Computed values

Formula & System & Method & Remark & Result \\
\hline
a free-standing (111) film of 10 cation layers cut from polar orthorhombic (Pca21) HfO2 & polar axis c, bare & r2SCAN+rVV10 & not checked against measurements & average bond length in cation layer 1 from the positive polar surface 2.104 Å; average bond length in cation layer 2 from the positive polar surface 2.122 Å; average bond length in cation layer 3 from the positive polar surface 2.123 Å; average bond length in cation layer 4 from the positive polar surface 2.123 Å; average bond length in cation layer 5 from the positive polar surface 2.123 Å; average bond length in cation layer 6 from the positive polar surface 2.123 Å \\
free-standing fluorite-type CeO$_2$ (Fm-3m) nanosheet with (111) faces and 6 cation layers & clean surface, 1×2 supercell & r2SCAN+rVV10 & not checked against measurements & average bond distance in metal layer 1 counting inward from the surface (mean of top and bottom) 2.342 Å; average bond distance in metal layer 2 counting inward from the surface (mean of top and bottom) 2.348 Å; average bond distance in metal layer 3 counting inward from the surface (mean of top and bottom) 2.350 Å \\
freestanding (001)-oriented Hf$_{0.5}$Zr$_{0.5}$O$_2$ thin film 4 cation layers thick, cut from the ferroelectric orthorhombic Pca2_1 phase & polar along c, Hf and Zr ordered in alternate layers, after adsorption of 2 H$_2$O on each face of the 26 Å² cell & r2SCAN+rVV10 & not checked against measurements; it may have no barrier to the lower form; only metastable & average bond length in cation layer 1 from the positive polar surface 2.132 Å; average bond length in cation layer 2 from the positive polar surface 2.131 Å; average bond length in cation layer 3 from the positive polar surface 2.123 Å; average bond length in cation layer 4 from the positive polar surface 2.131 Å \\